LaPdSi (P63/mmc) was studied in r²SCAN, where its cell length a equals 4.239 angstrom, its cell parameter along the c axis equals 8.692 angstrom, its ρ_calc equals 6.713 g/cc and its mean nearest-neighbor separation equals 2.723 angstrom.